Calculated properties

According to r2SCAN on r2SCAN+rVV10 geometries, a surface Zn atom (bonded to 2 F and O, and to Cl of the adsorbate; 1.2 Å below the adsorbate-free surface's top heavy atom) beside reacted SiMe3Cl (split into C3H9Si (on F) and Cl (on Zn)) on fluorinated wurtzite ZnO(10-10), with 11.9 F per nm² (coverage 0.75 per nm²) (remark: the surface is metastable, as it has a lower form; other products may be lower) has an atoms-in-molecules (AIM) charge on Zn in the ground state of 1.41 e and a Bader charge of Zn with the core hole (hole charge included) of 2.00 e.